Computed values

| crystal | system | functional | remark | pre-reactive complex energy relative to the separated reactants (free molecule and empty glass) [eV] |
|---|---|---|---|---|
| hydrogenated amorphous silicon nitride (SiN:H) with 20% H (modelled as Si44N62H26) | reaction Si-H + H2O → Si-OH + H2 of one molecule with one Si-H bond, at one 1.48 Å bond picked as typical, with the attacked Si bonded to H at 1.48, N at 1.73, N at 1.74 and N at 1.81 Å, and the leaving H to 1 Si | PBE0-D3(BJ) on r2SCAN+rVV10 geometries | not checked against measurements; the glass is a bond-switching model | -0.65 |
| amorphous hydrogenated silicon carbonitride (a-SiCN:H) containing 39 at.% hydrogen (Si₃₆N₂₂C₂₈H₅₄ model) | reaction Si-H + NH3 → Si-NH2 + H2 of one molecule with one Si-H bond, at one 1.47 Å bond picked as typical, with the attacked Si bonded to 1 H and 3 N, and the leaving H to 1 Si | PBE0-D3(BJ) on r2SCAN+rVV10 geometries | not checked against measurements; the glass is a bond-switching model | -0.44 |
| Si₂N₂O (amorphous) | reaction Si-O + HBr → Si-Br + H-O of one molecule with one Si-O bond, at one 1.6 Å bond picked as typical, with the attacked Si bonded to 3 O and 1 N, and the leaving O to 2 Si at an angle of 145° to the bond | rev-vdW-DF2 on r2SCAN+rVV10 geometries | not checked against measurements; a learned potential made the glass; other bonds change too | 2.76 |
| H₁₂Si₁₀₈ model of a-Si:H with 10% H | reaction Si-H + H2 → Si-H + H2 of one molecule with one Si-H bond, at one 1.5 Å bond picked as typical, with the attacked Si bonded to H at 1.50, Si at 2.33, Si at 2.35 and Si at 2.48 Å, and the leaving H to 1 Si | rev-vdW-DF2 on r2SCAN+rVV10 geometries | not checked against measurements; a learned potential made the glass; some cells of the glass have a lower form | 0.16 |
| organosilicate glass (SiCOH) with CH3/Si = 1/3 (Si₃₀C₁₀O₅₅H₃₀ model) | reaction Si-CH3 + NH3 → Si-NH2 + CH4 of one molecule with one Si-CH3 bond, at one 1.83 Å bond picked for a low transition state, with the attacked Si bonded to 3 O and 1 C, and the leaving C to 3 H and 1 Si at angles of 110°, 111° and 112° to the bond | PBE0-D3(BJ) on r2SCAN+rVV10 geometries | not checked against measurements; the glass is a bond-switching model | 0.09 |
| HfAl₂O₅ (amorphous) | reaction Al-O + H2O → Al-OH + H-O of one molecule with one Al-O bond, at one 1.71 Å bond picked for a low transition state, with the attacked Al bonded to 4 O, and the leaving O to 2 Al and 1 Hf at angles of 123° and 128° to the bond | r2SCAN on r2SCAN+rVV10 geometries | not checked against measurements; a learned potential made the glass; other bonds change too; the search is unsure in glasses with a metal | -0.20 |
| amorphous MgAl2O4 | reaction Al-O + H2O → Al-OH + H-O of one molecule with one Al-O bond, at one 1.91 Å bond picked as typical, with the attacked Al bonded to 6 O, and the leaving O to 3 Al and 1 Mg at angles of 91°, 95° and 166° to the bond | PBE0-D3(BJ) on r2SCAN+rVV10 geometries | not checked against measurements; a learned potential made the glass; other bonds change too; the search is unsure in glasses with a metal | -0.63 |
| amorphous Al2O3 | reaction Al-O + NH3 → Al-NH2 + H-O of one molecule with one Al-O bond, at one 1.91 Å bond picked as typical, with the attacked Al bonded to 5 O, and the leaving O to 4 Al at angles of 91°, 92° and 156° to the bond | r2SCAN on r2SCAN+rVV10 geometries | not checked against measurements; a learned potential made the glass; other bonds change too; the search is unsure in glasses with a metal; the starting state may be no true minimum | 1.00 |
| organosilicate glass (SiCOH) with CH3/Si = 1 (Si₂₂C₂₂O₃₃H₆₆ model) | reaction Si-CH3 + NH3 → Si-NH2 + CH4 of one molecule with one Si-CH3 bond, at one 1.84 Å bond picked for a low transition state, with the attacked Si bonded to 3 O and 1 C, and the leaving C to 3 H and 1 Si at angles of 110°, 111° and 113° to the bond | r2SCAN+rVV10 | not checked against measurements; the glass is a bond-switching model | -0.16 |
| non-crystalline SiO₂ of normal mass density from a bond-switching simulation | reaction Si-O + NH3 → Si-NH2 + H-O of one molecule with one Si-O bond, at one 1.63 Å bond picked for a low transition state, with the attacked Si bonded to 4 O, and the leaving O to 2 Si at an angle of 133° to the bond | PBE0-D3(BJ) on r2SCAN+rVV10 geometries | not checked against measurements; the glass is a bond-switching model; other bonds change too | -0.55 |
| phosphosilicate glass (PSG) with P:Si = 1:8 (Si₃₂P₄O₇₄ model) | reaction Si-O + NH3 → Si-NH2 + H-O of one molecule with one Si-O bond, at one 1.63 Å bond picked for a low transition state and for a low product, with the attacked Si bonded to 4 O, and the leaving O to 1 P and 1 Si at an angle of 155° to the bond | rev-vdW-DF2 on r2SCAN+rVV10 geometries | not checked against measurements; the glass is a bond-switching model | -0.66 |
| organosilicate glass (SiCOH) with CH2 as a quarter of its bridges (modelled as Si32C16O48H32) | reaction Si-O + H2 → Si-H + H-O of one molecule with one Si-O bond, at one 1.62 Å bond picked as typical, with the attacked Si bonded to 3 O and 1 C, and the leaving O to 2 Si at an angle of 138° to the bond | r2SCAN+rVV10 | not checked against measurements; the glass is a bond-switching model | -0.02 |
| a-C:H (36 at.% H, C₉₆H₅₄) | reaction C=C + HF → C(F)-CH of one molecule with one C=C bond, at one 1.35 Å bond picked for a low transition state, with the attacked C bonded to 3 C, and the double bond's other C to 3 C at angles of 109° and 115° to the bond | rev-vdW-DF2 on r2SCAN+rVV10 geometries | not checked against measurements; the glass is a bond-switching model | -0.34 |
| non-crystalline silicon oxycarbide containing 9 atom % C but no H (simulation cell Si₄₂C₁₀O₆₄) | reaction Si-O + HF → Si-F + H-O of one molecule with one Si-O bond, at one 1.6 Å bond picked as typical, with the attacked Si bonded to 3 O and 1 C, and the leaving O to 2 Si at an angle of 131° to the bond | r2SCAN on r2SCAN+rVV10 geometries | not checked against measurements; the glass is a bond-switching model | -0.30 |
| GeO₂ (amorphous) | reaction Ge-O + H2O → Ge-OH + H-O of one molecule with one Ge-O bond, at one 1.75 Å bond picked as typical, with the attacked Ge bonded to 4 O, and the leaving O to 2 Ge at an angle of 122° to the bond | rev-vdW-DF2 on r2SCAN+rVV10 geometries | not checked against measurements; a learned potential made the glass; other bonds change too | -0.37 |
| amorphous SiBCN with 8% H (modelled as Si28B24N54C8H10) | reaction B-N + HF → B-F + H-N of one molecule with one B-N bond, at one 1.46 Å bond picked as typical, with the attacked B bonded to 3 N, and the leaving N to 1 B and 2 Si at angles of 81° and 83° to the bond | r2SCAN+rVV10 | not checked against measurements; the glass is a bond-switching model; this glass's gap and easiest reactions may be those of defects | 0.73 |